## WMo3Se4Te4 in Imm2, +0.75% biaxial strain in the (010) plane
rVV10 results
reciprocal of the direction-averaged inverse hole effective mass: 1.290 m_0
strain energy: 1.315 meV/atom
mean in-plane normal stress in the tension-positive convention: 1.160 GPa